Relaxed structures from a DFT study of SiMe4 adsorbed on chlorinated rutile TiO2(110), with 2.6 terminal Cl and 2.6 bridging Cl per nm²

They can include metastable forms and reference structures, such as a clean host or a free molecule. Learned potentials proposed many of the starting structures, and made any amorphous part.

A slab (C4Cl6H24O75SiTi36), relaxed in r2SCAN+rVV10 with the first 54 atoms held:
146
Lattice="10.9719 0 0 3.3121 10.4601 0 0 0 32" pbc="T T F"
H 0.694 0.504 5
H 3.074 2.247 5
H 5.455 3.991 5
H 7.835 5.734 5
H 10.216 7.477 5
H 12.597 9.221 5
H 6.2 1.511 5.433
O 2.484 1.582 5.391
O 4.865 3.325 5.391
H 8.581 3.255 5.433
H 10.962 4.998 5.433
O 7.245 5.068 5.391
H 2.371 6.741 5.433
O 9.626 6.812 5.391
H 4.751 8.485 5.433
O 12.007 8.555 5.391
H 7.132 10.228 5.433
O 3.415 10.299 5.391
O 6.676 0.872 6.001
O 9.057 2.615 6.001
O 11.438 4.358 6.001
O 2.846 6.102 6.001
O 5.227 7.845 6.001
O 7.608 9.588 6.001
Ti 0 0 7.27
Ti 5.486 0 7.27
O 9.032 0.152 7.27
O 4.321 1.591 7.27
Ti 2.381 1.743 7.27
Ti 7.867 1.743 7.27
O 11.413 1.895 7.27
O 6.701 3.335 7.27
Ti 4.761 3.487 7.27
Ti 10.247 3.487 7.27
O 2.821 3.639 7.27
O 9.082 5.078 7.27
Ti 1.656 5.23 7.27
Ti 7.142 5.23 7.27
O 5.202 5.382 7.27
O 11.463 6.821 7.27
Ti 4.037 6.973 7.27
Ti 9.523 6.973 7.27
O 7.583 7.125 7.27
O 2.871 8.565 7.27
Ti 6.417 8.717 7.27
Ti 11.903 8.717 7.27
O 9.963 8.869 7.27
O 5.252 10.308 7.27
O 6.676 0.872 8.538
O 9.057 2.615 8.538
O 11.438 4.358 8.538
O 2.846 6.102 8.538
O 5.227 7.845 8.538
O 7.608 9.588 8.538
O 2.419 1.745 9.296
O 4.764 3.456 9.294
O 7.165 5.218 9.275
O 9.552 6.973 9.293
O 11.907 8.701 9.284
O 3.338 10.457 9.267
Ti 5.909 4.308 10.446
Ti 13.105 9.569 10.374
O 8.628 0.709 10.531
Ti 1.293 0.925 10.483
O 11 2.454 10.534
O 7.138 2.75 10.544
O 2.417 4.202 10.539
O 9.504 4.489 10.543
O 4.801 5.946 10.523
Ti 8.363 6.119 10.471
O 11.895 6.248 10.537
O 7.183 7.688 10.528
O 3.298 7.992 10.534
O 9.566 9.437 10.547
Ti 7.612 9.591 10.53
O 5.689 9.732 10.538
Ti 6.698 0.849 10.571
O 4.766 1.009 10.572
Ti 9.072 2.621 10.55
Ti 11.464 4.346 10.596
Ti 2.858 6.094 10.55
Ti 5.238 7.831 10.643
Ti 10.68 7.787 10.633
Ti 3.6 2.619 10.731
O 2.382 1.722 11.84
O 4.801 3.5 11.836
O 7.165 5.214 11.769
O 9.531 6.959 11.824
O 11.923 8.721 11.834
O 14.281 10.454 11.762
O 11.466 4.364 12.503
O 2.853 6.089 12.494
O 5.241 7.835 12.534
O 7.616 9.569 12.507
O 6.718 0.869 12.583
O 9.065 2.589 12.566
Ti 7.162 5.221 13.537
Ti 3.336 10.448 13.525
Ti 7.891 1.755 13.691
Ti 11.903 8.728 13.666
O 11.413 1.864 13.816
O 6.75 3.342 13.849
O 9.08 5.066 13.822
O 5.262 5.393 13.791
Ti 3.948 6.892 13.784
O 7.573 7.082 13.814
O 2.898 8.583 13.801
Ti 6.481 8.732 13.811
O 5.224 10.275 13.808
O 9.069 0.145 13.867
O 4.341 1.599 13.874
O 2.854 3.599 13.871
Ti 10.403 3.575 13.855
O 11.47 6.857 13.894
O 9.994 8.858 13.861
Ti 8.69 10.401 13.886
Ti 2.374 1.724 14.041
Ti 4.782 3.508 14.029
Ti 1.698 5.231 13.966
Ti 9.534 6.951 14.028
O 11.475 4.366 15.036
O 2.881 6.105 15.012
O 7.588 9.557 14.998
Cl 9.121 2.637 15.65
Cl 6.662 0.808 15.658
Cl 5.232 7.828 15.658
H 12.954 8.081 15.929
Cl 2.244 1.59 16.248
Cl 4.88 3.697 16.237
Cl 9.362 6.896 16.25
H 11.262 8.71 16.15
H 12.661 9.818 16.31
C 12.311 8.794 16.449
H 2.351 6.053 17.878
H 11.563 6.005 17.964
Si 12.422 8.318 18.285
C 12.454 6.457 18.405
H 3.908 8.653 18.386
H 10.014 8.656 18.781
H 14.03 10.128 18.85
C 3.046 9.038 18.936
H 10.927 10.143 19.048
C 10.953 9.057 19.17
H 12.514 6.131 19.446
H 3.189 8.788 19.991
H 10.988 8.845 20.241

A slab (C4Cl6H24O75SiTi36), relaxed in r2SCAN+rVV10 with the first 54 atoms held:
146
Lattice="10.9719 0 0 3.3121 10.4601 0 0 0 32" pbc="T T F"
H 0.694 0.504 5
H 3.074 2.247 5
H 5.455 3.991 5
H 7.835 5.734 5
H 10.216 7.477 5
H 12.597 9.221 5
H 6.2 1.511 5.433
O 2.484 1.582 5.391
O 4.865 3.325 5.391
H 8.581 3.255 5.433
H 10.962 4.998 5.433
O 7.245 5.068 5.391
H 2.371 6.741 5.433
O 9.626 6.812 5.391
H 4.751 8.485 5.433
O 12.007 8.555 5.391
H 7.132 10.228 5.433
O 3.415 10.299 5.391
O 6.676 0.872 6.001
O 9.057 2.615 6.001
O 11.438 4.358 6.001
O 2.846 6.102 6.001
O 5.227 7.845 6.001
O 7.608 9.588 6.001
Ti 0 0 7.27
Ti 5.486 0 7.27
O 9.032 0.152 7.27
O 4.321 1.591 7.27
Ti 2.381 1.743 7.27
Ti 7.867 1.743 7.27
O 11.413 1.895 7.27
O 6.701 3.335 7.27
Ti 4.761 3.487 7.27
Ti 10.247 3.487 7.27
O 2.821 3.639 7.27
O 9.082 5.078 7.27
Ti 1.656 5.23 7.27
Ti 7.142 5.23 7.27
O 5.202 5.382 7.27
O 11.463 6.821 7.27
Ti 4.037 6.973 7.27
Ti 9.523 6.973 7.27
O 7.583 7.125 7.27
O 2.871 8.565 7.27
Ti 6.417 8.717 7.27
Ti 11.903 8.717 7.27
O 9.963 8.869 7.27
O 5.252 10.308 7.27
O 6.676 0.872 8.538
O 9.057 2.615 8.538
O 11.438 4.358 8.538
O 2.846 6.102 8.538
O 5.227 7.845 8.538
O 7.608 9.588 8.538
O 2.419 1.745 9.296
O 4.764 3.456 9.294
O 7.165 5.218 9.275
O 9.552 6.973 9.293
O 11.907 8.701 9.284
O 3.338 10.456 9.267
Ti 5.909 4.307 10.446
Ti 13.105 9.568 10.374
O 8.628 0.709 10.531
Ti 1.293 0.925 10.483
O 11 2.453 10.534
O 7.138 2.75 10.545
O 2.417 4.202 10.539
O 9.504 4.489 10.543
O 4.801 5.946 10.522
Ti 8.363 6.119 10.471
O 11.895 6.247 10.537
O 7.183 7.688 10.528
O 3.298 7.992 10.534
O 9.566 9.437 10.547
Ti 7.612 9.591 10.53
O 5.689 9.732 10.538
Ti 6.699 0.848 10.571
O 4.766 1.009 10.572
Ti 9.072 2.62 10.55
Ti 11.464 4.346 10.596
Ti 2.858 6.094 10.55
Ti 5.238 7.831 10.642
Ti 10.68 7.787 10.633
Ti 3.6 2.619 10.731
O 2.382 1.722 11.84
O 4.801 3.5 11.836
O 7.165 5.214 11.769
O 9.531 6.959 11.824
O 11.922 8.721 11.835
O 14.28 10.454 11.762
O 11.466 4.364 12.503
O 2.853 6.088 12.493
O 5.242 7.835 12.534
O 7.616 9.569 12.507
O 6.718 0.868 12.584
O 9.065 2.588 12.566
Ti 7.162 5.22 13.537
Ti 3.336 10.448 13.526
Ti 7.891 1.755 13.691
Ti 11.903 8.728 13.666
O 11.413 1.863 13.816
O 6.75 3.342 13.849
O 9.08 5.066 13.82
O 5.262 5.392 13.791
Ti 3.949 6.892 13.783
O 7.573 7.081 13.814
O 2.899 8.582 13.8
Ti 6.481 8.732 13.811
O 5.225 10.275 13.808
O 9.07 0.144 13.87
O 4.341 1.599 13.874
O 2.854 3.598 13.871
Ti 10.403 3.574 13.855
O 11.47 6.856 13.894
O 9.994 8.857 13.862
Ti 8.69 10.4 13.886
Ti 2.374 1.723 14.041
Ti 4.782 3.508 14.029
Ti 1.698 5.23 13.966
Ti 9.534 6.95 14.028
O 11.475 4.366 15.036
O 2.881 6.105 15.012
O 7.588 9.557 14.998
Cl 9.121 2.638 15.65
Cl 6.662 0.808 15.658
Cl 5.233 7.827 15.658
H 12.959 8.094 15.917
Cl 2.244 1.59 16.248
Cl 4.88 3.697 16.237
Cl 9.361 6.892 16.25
H 11.262 8.7 16.16
H 12.65 9.818 16.336
C 12.311 8.788 16.456
H 2.4 6.023 17.812
H 11.613 5.95 17.889
C 12.496 6.401 18.346
Si 12.44 8.265 18.278
H 3.923 8.627 18.373
H 10.033 8.559 18.804
C 3.06 8.988 18.938
H 14.029 10.079 18.88
H 10.931 10.047 19.112
C 10.971 8.958 19.198
H 12.556 6.047 19.378
H 3.213 8.711 19.984
H 11.019 8.711 20.261

A slab (C4Cl6H24O75SiTi36), relaxed in r2SCAN+rVV10 with the first 54 atoms held:
146
Lattice="10.9719 0 0 3.3121 10.4601 0 0 0 32" pbc="T T F"
H 0.694 0.504 5
H 3.074 2.247 5
H 5.455 3.991 5
H 7.835 5.734 5
H 10.216 7.477 5
H 12.597 9.221 5
H 6.2 1.511 5.433
O 2.484 1.582 5.391
O 4.865 3.325 5.391
H 8.581 3.255 5.433
H 10.962 4.998 5.433
O 7.245 5.068 5.391
H 2.371 6.741 5.433
O 9.626 6.812 5.391
H 4.751 8.485 5.433
O 12.007 8.555 5.391
H 7.132 10.228 5.433
O 3.415 10.299 5.391
O 6.676 0.872 6.001
O 9.057 2.615 6.001
O 11.438 4.358 6.001
O 2.846 6.102 6.001
O 5.227 7.845 6.001
O 7.608 9.588 6.001
Ti 0 0 7.27
Ti 5.486 0 7.27
O 9.032 0.152 7.27
O 4.321 1.591 7.27
Ti 2.381 1.743 7.27
Ti 7.867 1.743 7.27
O 11.413 1.895 7.27
O 6.701 3.335 7.27
Ti 4.761 3.487 7.27
Ti 10.247 3.487 7.27
O 2.821 3.639 7.27
O 9.082 5.078 7.27
Ti 1.656 5.23 7.27
Ti 7.142 5.23 7.27
O 5.202 5.382 7.27
O 11.463 6.821 7.27
Ti 4.037 6.973 7.27
Ti 9.523 6.973 7.27
O 7.583 7.125 7.27
O 2.871 8.565 7.27
Ti 6.417 8.717 7.27
Ti 11.903 8.717 7.27
O 9.963 8.869 7.27
O 5.252 10.308 7.27
O 6.676 0.872 8.538
O 9.057 2.615 8.538
O 11.438 4.358 8.538
O 2.846 6.102 8.538
O 5.227 7.845 8.538
O 7.608 9.588 8.538
O 2.419 1.745 9.297
O 4.764 3.456 9.295
O 7.165 5.218 9.276
O 9.552 6.973 9.292
O 11.907 8.701 9.283
O 3.339 10.457 9.267
Ti 5.91 4.309 10.445
Ti 13.105 9.569 10.371
O 8.628 0.709 10.531
Ti 1.294 0.925 10.483
O 10.999 2.452 10.533
Ti 9.072 2.621 10.55
O 7.138 2.75 10.545
O 2.418 4.202 10.54
O 9.504 4.489 10.542
O 4.801 5.946 10.523
Ti 8.364 6.12 10.475
O 11.895 6.247 10.537
O 7.182 7.688 10.529
O 3.298 7.992 10.534
O 9.566 9.437 10.546
Ti 7.611 9.59 10.529
O 5.689 9.732 10.539
Ti 6.698 0.848 10.571
O 4.766 1.009 10.573
Ti 11.464 4.345 10.593
Ti 2.858 6.095 10.554
Ti 5.237 7.831 10.647
Ti 10.678 7.784 10.63
Ti 3.602 2.62 10.731
O 2.382 1.721 11.841
O 4.802 3.501 11.836
O 7.165 5.217 11.771
O 9.53 6.96 11.822
O 11.924 8.722 11.833
O 3.308 10.45 11.763
O 11.465 4.362 12.501
O 2.856 6.093 12.496
O 5.239 7.834 12.538
O 7.616 9.566 12.507
O 6.718 0.868 12.583
O 9.064 2.59 12.565
Ti 7.162 5.223 13.54
Ti 3.335 10.452 13.525
Ti 7.893 1.753 13.69
Ti 11.906 8.722 13.659
O 11.412 1.862 13.814
O 6.75 3.344 13.848
O 9.081 5.067 13.826
O 5.263 5.393 13.796
Ti 3.943 6.896 13.8
O 7.577 7.082 13.827
O 2.891 8.582 13.821
Ti 6.481 8.73 13.814
O 5.223 10.273 13.807
O 9.067 0.145 13.868
O 4.34 1.598 13.871
O 2.855 3.595 13.867
Ti 10.401 3.576 13.855
O 11.473 6.855 13.885
O 9.997 8.859 13.867
Ti 8.691 10.397 13.882
Ti 2.378 1.72 14.035
Ti 4.785 3.509 14.028
Ti 1.7 5.223 13.959
Ti 9.539 6.951 14.044
O 11.476 4.365 15.032
O 2.879 6.093 15.016
O 7.588 9.559 14.998
Cl 9.123 2.636 15.649
Cl 6.654 0.822 15.656
Cl 5.234 7.83 15.662
H 13.019 9.513 16.111
Cl 2.24 1.585 16.245
Cl 4.878 3.692 16.237
H 12.609 7.767 16.176
H 11.296 9.016 16.216
Cl 9.414 6.898 16.259
C 12.323 8.77 16.502
H 9.521 0.87 18.387
Si 12.467 8.874 18.39
H 3.972 9.058 18.366
H 3.469 7.371 18.485
H 7.812 0.494 18.613
C 3.244 8.385 18.826
C 8.825 0.186 18.881
H 11.371 6.695 18.858
H 10.213 8.019 18.983
C 11.242 7.724 19.199
H 3.402 8.415 19.907
H 8.939 0.322 19.959
H 11.37 7.735 20.284

A slab (C4Cl6H24O75SiTi36), relaxed in r2SCAN+rVV10 with the first 54 atoms held:
146
Lattice="10.9719 0 0 3.3121 10.4601 0 0 0 32" pbc="T T F"
H 0.694 0.504 5
H 3.074 2.247 5
H 5.455 3.991 5
H 7.835 5.734 5
H 10.216 7.477 5
H 12.597 9.221 5
H 6.2 1.511 5.433
O 2.484 1.582 5.391
O 4.865 3.325 5.391
H 8.581 3.255 5.433
H 10.962 4.998 5.433
O 7.245 5.068 5.391
H 2.371 6.741 5.433
O 9.626 6.812 5.391
H 4.751 8.485 5.433
O 12.007 8.555 5.391
H 7.132 10.228 5.433
O 3.415 10.299 5.391
O 6.676 0.872 6.001
O 9.057 2.615 6.001
O 11.438 4.358 6.001
O 2.846 6.102 6.001
O 5.227 7.845 6.001
O 7.608 9.588 6.001
Ti 0 0 7.27
Ti 5.486 0 7.27
O 9.032 0.152 7.27
O 4.321 1.591 7.27
Ti 2.381 1.743 7.27
Ti 7.867 1.743 7.27
O 11.413 1.895 7.27
O 6.701 3.335 7.27
Ti 4.761 3.487 7.27
Ti 10.247 3.487 7.27
O 2.821 3.639 7.27
O 9.082 5.078 7.27
Ti 1.656 5.23 7.27
Ti 7.142 5.23 7.27
O 5.202 5.382 7.27
O 11.463 6.821 7.27
Ti 4.037 6.973 7.27
Ti 9.523 6.973 7.27
O 7.583 7.125 7.27
O 2.871 8.565 7.27
Ti 6.417 8.717 7.27
Ti 11.903 8.717 7.27
O 9.963 8.869 7.27
O 5.252 10.308 7.27
O 6.676 0.872 8.538
O 9.057 2.615 8.538
O 11.438 4.358 8.538
O 2.846 6.102 8.538
O 5.227 7.845 8.538
O 7.608 9.588 8.538
O 2.419 1.745 9.297
O 4.764 3.456 9.295
O 7.165 5.218 9.276
O 9.552 6.973 9.292
O 11.907 8.701 9.283
O 3.338 10.457 9.267
Ti 5.909 4.309 10.445
Ti 13.105 9.569 10.372
O 8.628 0.708 10.531
Ti 1.294 0.925 10.483
O 10.999 2.452 10.534
Ti 9.071 2.621 10.55
O 7.138 2.75 10.544
O 2.418 4.202 10.541
O 9.505 4.489 10.542
O 4.801 5.946 10.524
Ti 8.364 6.119 10.475
O 11.895 6.247 10.537
O 7.182 7.687 10.529
O 3.298 7.992 10.534
O 9.567 9.437 10.547
Ti 7.611 9.589 10.53
O 5.689 9.731 10.538
Ti 6.698 0.848 10.571
O 4.766 1.009 10.572
Ti 11.465 4.345 10.594
Ti 2.858 6.095 10.554
Ti 5.237 7.831 10.646
Ti 10.678 7.785 10.631
Ti 3.602 2.62 10.731
O 2.382 1.721 11.841
O 4.802 3.5 11.836
O 7.165 5.216 11.771
O 9.53 6.959 11.822
O 11.924 8.72 11.834
O 3.31 10.449 11.763
O 11.466 4.362 12.501
O 2.855 6.094 12.497
O 5.237 7.835 12.538
O 7.616 9.566 12.507
O 6.717 0.868 12.582
O 9.064 2.59 12.565
Ti 7.162 5.222 13.539
Ti 3.336 10.45 13.526
Ti 7.892 1.753 13.689
Ti 11.904 8.724 13.661
O 11.412 1.861 13.813
O 6.75 3.343 13.849
O 9.08 5.066 13.824
O 5.262 5.393 13.796
Ti 3.944 6.896 13.799
O 7.576 7.082 13.823
O 2.89 8.583 13.825
Ti 6.481 8.73 13.812
O 5.224 10.274 13.807
O 9.067 0.146 13.864
O 4.34 1.598 13.873
O 2.854 3.596 13.868
Ti 10.401 3.575 13.854
O 11.473 6.855 13.888
O 9.995 8.858 13.867
Ti 8.69 10.398 13.884
Ti 2.377 1.721 14.036
Ti 4.785 3.509 14.029
Ti 1.699 5.225 13.961
Ti 9.538 6.95 14.041
O 11.475 4.364 15.032
O 2.879 6.095 15.017
O 7.588 9.558 14.998
Cl 9.124 2.635 15.649
Cl 6.659 0.818 15.656
Cl 5.235 7.83 15.661
H 12.704 7.83 16.138
H 12.898 9.62 16.13
Cl 2.24 1.586 16.245
Cl 4.88 3.692 16.238
H 11.253 8.911 16.231
Cl 9.4 6.889 16.256
C 12.305 8.781 16.498
H 3.901 9.406 18.326
Si 12.454 8.823 18.389
H 9.054 0.843 18.498
H 3.673 7.661 18.451
H 7.449 0.148 18.73
H 11.741 6.467 18.715
C 3.295 8.627 18.795
C 8.508 0.022 18.968
H 10.394 7.571 18.994
C 11.466 7.433 19.145
H 3.462 8.682 19.874
H 8.618 0.128 20.05
H 11.647 7.382 20.222

A slab (C4Cl6H24O75SiTi36), relaxed in r2SCAN+rVV10 with the first 54 atoms held:
146
Lattice="10.9719 0 0 3.3121 10.4601 0 0 0 32" pbc="T T F"
H 0.694 0.504 5
H 3.074 2.247 5
H 5.455 3.991 5
H 7.835 5.734 5
H 10.216 7.477 5
H 12.597 9.221 5
H 6.2 1.511 5.433
O 2.484 1.582 5.391
O 4.865 3.325 5.391
H 8.581 3.255 5.433
H 10.962 4.998 5.433
O 7.245 5.068 5.391
H 2.371 6.741 5.433
O 9.626 6.812 5.391
H 4.751 8.485 5.433
O 12.007 8.555 5.391
H 7.132 10.228 5.433
O 3.415 10.299 5.391
O 6.676 0.872 6.001
O 9.057 2.615 6.001
O 11.438 4.358 6.001
O 2.846 6.102 6.001
O 5.227 7.845 6.001
O 7.608 9.588 6.001
Ti 0 0 7.27
Ti 5.486 0 7.27
O 9.032 0.152 7.27
O 4.321 1.591 7.27
Ti 2.381 1.743 7.27
Ti 7.867 1.743 7.27
O 11.413 1.895 7.27
O 6.701 3.335 7.27
Ti 4.761 3.487 7.27
Ti 10.247 3.487 7.27
O 2.821 3.639 7.27
O 9.082 5.078 7.27
Ti 1.656 5.23 7.27
Ti 7.142 5.23 7.27
O 5.202 5.382 7.27
O 11.463 6.821 7.27
Ti 4.037 6.973 7.27
Ti 9.523 6.973 7.27
O 7.583 7.125 7.27
O 2.871 8.565 7.27
Ti 6.417 8.717 7.27
Ti 11.903 8.717 7.27
O 9.963 8.869 7.27
O 5.252 10.308 7.27
O 6.676 0.872 8.538
O 9.057 2.615 8.538
O 11.438 4.358 8.538
O 2.846 6.102 8.538
O 5.227 7.845 8.538
O 7.608 9.588 8.538
O 0.045 0.003 9.291
O 2.422 1.743 9.334
O 4.758 3.452 9.328
O 7.166 5.215 9.31
O 9.54 6.961 9.318
O 11.902 8.688 9.299
Ti 13.111 9.577 10.358
O 8.633 0.706 10.547
Ti 1.298 0.925 10.509
Ti 6.695 0.858 10.535
Ti 9.072 2.607 10.496
Ti 5.914 4.312 10.451
Ti 11.457 4.343 10.518
O 4.799 5.948 10.543
Ti 2.847 6.088 10.469
Ti 8.361 6.105 10.514
O 11.894 6.245 10.547
Ti 5.239 7.835 10.492
O 3.299 7.988 10.542
O 9.569 9.432 10.542
Ti 7.63 9.593 10.46
O 4.764 1.011 10.58
O 11.008 2.455 10.564
O 7.141 2.75 10.579
O 2.415 4.201 10.56
O 9.509 4.49 10.576
O 7.172 7.686 10.562
Ti 10.662 7.785 10.597
O 5.687 9.723 10.573
Ti 3.603 2.616 10.742
O 7.149 5.222 11.815
O 11.936 8.719 11.825
O 14.271 10.431 11.802
O 2.39 1.716 11.891
O 4.798 3.502 11.886
O 9.532 6.969 11.865
O 2.849 6.079 12.521
O 7.677 9.601 12.51
O 6.712 0.85 12.639
O 9.083 2.573 12.61
O 11.474 4.375 12.562
O 5.203 7.827 12.598
Ti 7.154 5.222 13.577
Ti 3.979 6.886 13.604
Ti 11.911 8.714 13.597
Ti 6.557 8.79 13.647
Ti 3.333 10.437 13.555
Ti 7.891 1.74 13.709
O 11.41 1.851 13.838
Ti 10.348 3.549 13.828
O 9.072 5.069 13.849
O 9.074 0.105 13.943
O 4.344 1.588 13.915
O 6.755 3.341 13.863
O 2.851 3.613 13.911
Ti 12.577 5.157 13.949
O 5.242 5.417 13.866
O 11.489 6.854 13.926
O 7.543 7.091 13.869
O 2.886 8.55 13.895
O 10.009 8.856 13.888
O 5.222 10.244 13.853
Ti 2.367 1.72 14.032
Ti 4.789 3.474 13.979
Ti 9.537 6.968 14.01
Ti 8.735 10.409 13.981
O 7.541 9.519 14.992
O 11.47 4.36 15.065
O 2.871 6.143 15.15
Cl 6.695 0.755 15.74
Cl 9.124 2.643 15.679
Cl 5.03 7.775 16.129
Cl 4.951 3.616 16.226
H 12.98 9.117 16.237
Cl 2.229 1.606 16.261
Cl 9.437 6.94 16.262
Si 3.116 6.897 16.591
H 11.872 7.873 16.868
C 12.893 8.268 16.916
H 11.102 4.477 17.47
H 2.642 4.909 17.897
H 13.043 8.65 17.928
C 3.288 5.781 18.04
H 4.305 5.419 18.171
H 10.881 2.21 18.54
H 9.684 4.437 18.5
C 10.774 4.374 18.506
H 2.968 6.302 18.944
H 1.371 2.994 19.115
C 11.253 3.063 19.112
H 11.146 5.236 19.066
H 10.911 2.949 20.142

A slab (C4Cl6H24O75SiTi36, net moment 2 μB), relaxed in r2SCAN+rVV10 with the first 54 atoms held:
146
Lattice="10.9719 0 0 3.3121 10.4601 0 0 0 32" pbc="T T F"
H 0.694 0.504 5
H 3.074 2.247 5
H 5.455 3.991 5
H 7.835 5.734 5
H 10.216 7.477 5
H 12.597 9.221 5
H 6.2 1.511 5.433
O 2.484 1.582 5.391
O 4.865 3.325 5.391
H 8.581 3.255 5.433
H 10.962 4.998 5.433
O 7.245 5.068 5.391
H 2.371 6.741 5.433
O 9.626 6.812 5.391
H 4.751 8.485 5.433
O 12.007 8.555 5.391
H 7.132 10.228 5.433
O 3.415 10.299 5.391
O 6.676 0.872 6.001
O 9.057 2.615 6.001
O 11.438 4.358 6.001
O 2.846 6.102 6.001
O 5.227 7.845 6.001
O 7.608 9.588 6.001
Ti 0 0 7.27
Ti 5.486 0 7.27
O 9.032 0.152 7.27
O 4.321 1.591 7.27
Ti 2.381 1.743 7.27
Ti 7.867 1.743 7.27
O 11.413 1.895 7.27
O 6.701 3.335 7.27
Ti 4.761 3.487 7.27
Ti 10.247 3.487 7.27
O 2.821 3.639 7.27
O 9.082 5.078 7.27
Ti 1.656 5.23 7.27
Ti 7.142 5.23 7.27
O 5.202 5.382 7.27
O 11.463 6.821 7.27
Ti 4.037 6.973 7.27
Ti 9.523 6.973 7.27
O 7.583 7.125 7.27
O 2.871 8.565 7.27
Ti 6.417 8.717 7.27
Ti 11.903 8.717 7.27
O 9.963 8.869 7.27
O 5.252 10.308 7.27
O 6.676 0.872 8.538
O 9.057 2.615 8.538
O 11.438 4.358 8.538
O 2.846 6.102 8.538
O 5.227 7.845 8.538
O 7.608 9.588 8.538
O 0.04 0.007 9.291
O 2.419 1.745 9.334
O 4.757 3.458 9.328
O 7.161 5.22 9.311
O 9.536 6.965 9.318
O 11.9 8.695 9.299
Ti 13.11 9.579 10.36
Ti 1.297 0.925 10.511
Ti 6.693 0.858 10.525
Ti 9.07 2.609 10.489
Ti 5.914 4.313 10.454
Ti 11.455 4.344 10.51
O 4.798 5.949 10.55
Ti 2.843 6.088 10.465
Ti 8.359 6.107 10.515
O 11.889 6.25 10.547
Ti 5.235 7.834 10.484
O 3.296 7.993 10.545
O 9.568 9.433 10.547
Ti 7.628 9.595 10.455
O 8.632 0.708 10.551
O 4.762 1.015 10.585
O 11.007 2.456 10.57
O 7.137 2.755 10.58
O 2.415 4.201 10.562
O 9.506 4.494 10.579
O 7.17 7.687 10.566
Ti 10.66 7.786 10.597
O 5.684 9.728 10.576
Ti 3.601 2.617 10.741
O 7.148 5.225 11.819
O 11.933 8.722 11.828
O 14.269 10.434 11.806
O 2.389 1.72 11.894
O 4.794 3.504 11.89
O 9.53 6.973 11.867
O 2.844 6.082 12.524
O 7.673 9.605 12.512
O 6.709 0.854 12.646
O 9.078 2.577 12.615
O 11.472 4.379 12.565
O 5.199 7.831 12.605
Ti 7.152 5.226 13.579
Ti 3.974 6.89 13.603
Ti 11.907 8.717 13.598
Ti 6.553 8.794 13.646
Ti 3.329 10.439 13.557
Ti 7.888 1.743 13.711
O 11.407 1.854 13.84
Ti 10.344 3.553 13.824
O 9.071 0.108 13.946
O 4.341 1.593 13.919
O 6.75 3.345 13.865
O 2.849 3.617 13.914
O 9.069 5.074 13.852
O 5.238 5.42 13.866
O 11.485 6.857 13.928
O 7.542 7.094 13.872
O 2.883 8.553 13.899
O 10.005 8.86 13.889
O 5.218 10.249 13.856
Ti 2.362 1.722 14.031
Ti 4.786 3.478 13.978
Ti 12.572 5.16 13.952
Ti 9.533 6.973 14.011
Ti 8.73 10.414 13.981
O 7.538 9.523 14.993
O 11.466 4.362 15.067
O 2.866 6.146 15.153
Cl 6.689 0.757 15.742
Cl 9.12 2.647 15.68
Cl 5.028 7.773 16.134
Cl 4.947 3.621 16.226
H 12.98 9.121 16.24
Cl 2.227 1.612 16.26
Cl 9.436 6.945 16.263
Si 3.112 6.9 16.594
H 11.871 7.882 16.879
C 12.894 8.274 16.921
H 11.092 4.465 17.469
H 2.636 4.907 17.894
H 13.051 8.658 17.932
C 3.278 5.78 18.042
H 4.296 5.422 18.178
H 10.852 2.193 18.523
H 9.666 4.427 18.487
C 10.755 4.358 18.502
H 2.954 6.3 18.945
H 1.34 2.967 19.117
C 11.222 3.04 19.103
H 11.126 5.214 19.07
H 10.871 2.922 20.13
